DFT results

When La$_2$Pd$_2$O$_5$ (P4$_2$/m, No. 84) (+3% shear, axes [001] and [110]) is calculated with CHGNet 0.3.0 (machine-learned potential), the strain energy is 0.505 meV atom⁻¹ and the τ is 0.417 GPa.